compound; space group; system; theory; result; observed
zinc-blende CdS; -; -3.6% biaxial strain in the (001) plane, other dimensions held; PBE; calculated lowest direct band-gap energy E_dir 1.153 eV; unstrained CdS (sphalerite, F-43m): band gap 2.42 eV (298 K)
cubic Li3Bi; Fm-3m; -; PBE+D3; cell volume per atom 18.1 A^3/atom; -